Compound & Symmetry & System & Functional & log D_tr (or upper bound) for Na in the ideal lattice from DFT-corrected MLIP MD at T = 600 K [cm²/s] & log₁₀ of the MD-simulated 600 K Na ionic conductivity σ (defect-free lattice, DFT-corrected machine-learning potential, may be an upper limit) [S/cm] & E_a for Na diffusion (perfect lattice, DFT-corrected MLIP-MD) [eV] \\
\hline
ErNa3Cl6 & Fddd, no. 70 & element: Na, temperature: 600, vacancies: 0 & PET-OMat corrected by r2SCAN+rVV10, by classical dynamics & -5.66 & -0.80 & 0.47 \\